DFT results

Compound & Space group & Method & Result \\
\hline
monoclinic BiSb$_7$Te$_{12}$ & C2/m, No. 12 & r2SCAN+rVV10 & D$_{calc}$ 6.50 g/cm³; formation energy ΔE$_{cp}$ relative to the most competing phases -3 meV/atom; energy of cohesion 2.76 eV/atom \\
rhombohedral ScAlCO & R$\bar{3}$m, No. 166 & r2SCAN+rVV10 & D$_{calc}$ 3.60 g/cm³; formation energy ΔE$_{cp}$ relative to the most competing phases 14 meV/atom; energy of cohesion 6.57 eV/atom \\
tetragonal Pd$_5$BiSe & P4/mmm, No. 123 & r2SCAN meta-GGA & D$_{calc}$ 11.14 g/cm³; formation energy ΔE$_{cp}$ relative to the most competing phases 47 meV/atom; energy of cohesion 3.83 eV/atom; DOS(E$_F$) 0.58 per eV per atom \\
Nb2OF8 & P2/c & r2SCAN meta-GGA & D$_{calc}$ 3.36 g/cm³; formation energy ΔE$_{cp}$ relative to the most competing phases 32 meV/atom; energy of cohesion 5.34 eV/atom \\
FeGa15Si8Te8 & C2 & r2SCAN+rVV10 & D$_{calc}$ 4.83 g/cm³; formation energy ΔE$_{cp}$ relative to the most competing phases 111 meV/atom; energy of cohesion 3.53 eV/atom \\
orthorhombic CaMg$_3$Cu & Cmmm, No. 65 & r2SCAN meta-GGA & D$_{calc}$ 2.57 g/cm³; formation energy ΔE$_{cp}$ relative to the most competing phases 27 meV/atom; energy of cohesion 2.32 eV/atom; DOS(E$_F$) 0.45 per eV per atom \\
tetragonal Zr$_2$Ir & I4/mcm, No. 140 & r2SCAN+rVV10 & D$_{calc}$ 10.29 g/cm³; energy of cohesion 7.23 eV/atom; DOS(E$_F$) 1.01 per eV per atom \\
tetragonal MgPd$_{14}$Sn & P4/mmm, No. 123 & r2SCAN meta-GGA & D$_{calc}$ 11.11 g/cm³; formation energy ΔE$_{cp}$ relative to the most competing phases 12 meV/atom; energy of cohesion 4.15 eV/atom; DOS(E$_F$) 1.06 per eV per atom \\
tetragonal SrCoAsH & P4/nmm, No. 129 & r2SCAN meta-GGA & D$_{calc}$ 5.45 g/cm³; formation energy ΔE$_{cp}$ relative to the most competing phases 25 meV/atom; energy of cohesion 3.60 eV/atom; DOS(E$_F$) 0.26 per eV per atom \\
monoclinic Gd$_4$C$_2$I$_5$ & C2/m, No. 12 & r2SCAN+rVV10 & D$_{calc}$ 6.71 g/cm³; formation energy ΔE$_{cp}$ relative to the most competing phases 3 meV/atom; energy of cohesion 4.89 eV/atom; DOS(E$_F$) 0.12 per eV per atom \\
monoclinic Fe$_5$Ni$_6$Si & C2/m, No. 12 & r2SCAN meta-GGA & D$_{calc}$ 8.21 g/cm³; formation energy ΔE$_{cp}$ relative to the most competing phases 37 meV/atom; energy of cohesion 4.83 eV/atom; DOS(E$_F$) 0.55 per eV per atom \\
rhombohedral Hf$_2$AsTe$_2$ & R$\bar{3}$m, No. 166 & r2SCAN+rVV10 & D$_{calc}$ 8.85 g/cm³; formation energy ΔE$_{cp}$ relative to the most competing phases -7 meV/atom; energy of cohesion 5.35 eV/atom; DOS(E$_F$) 0.29 per eV per atom \\